ordered Li₂SiTe₀.₅Se₂S₀.₅ in Cm / WC (remark: doubtful: it includes the strain energy of another functional's geometry) / energy of mixing from Li2SiSe2S and Li2SiTeSe2 in the Cmc21 structure: 10.67 meV/atom